Computed values

Q: What does r²SCAN+SOC give for Fe2Rh in Fd-3m, cubic?
A: The density of states within about 0.2 eV of the Fermi level is 1.007 states/eV per atom, the largest spin moment on one atom is 2.873 μB and the largest orbital moment on one atom, in size is 0.096 μB.

Task: estimate the HSE06 result for CsLiSnBr4Cl2 in C2, monoclinic.
Answer: lowest optical phonon at the zone centre (negative if imaginary) 25.13 cm⁻¹

Q: What does LDA give for elpasolite Cs2NaInBr6?
A: The volume is 32.2 Å³ per atom.

Q: What does HSE06+D3(BJ) give for AuO2F6 in P-1 (at 2 GPa)?
A: The largest spin moment on one atom is 0.314 μB.

Task: estimate the SevenNet-0 (machine-learned potential) result for A15 Nb3Si in Pm-3n, cubic (remark: without LO-TO splitting).
Answer: top optical phonon 238 cm⁻¹

Task: estimate the PBEsol result for Ca6ZrS8 in Fm-3m, cubic.
Answer: bulk modulus 55 GPa

Task: estimate the PET-OMat-S (machine-learned potential) result for Pb5SSe3Te in R3m, rhombohedral.
Answer: shear modulus (Hill average) 22.12 GPa, Young's modulus (Hill average) 56.65 GPa, elastic constant C11 71.14 GPa, elastic constant C12 24.29 GPa, elastic constant C13 34.20 GPa and elastic constant C33 60.11 GPa

Task: estimate the PET-OMat-S (machine-learned potential) result for hcp elemental silver (+6.75% shear deformation between [0001] and [11-20]).
Answer: lowest optical phonon at the zone centre (negative if imaginary) 56.03 cm⁻¹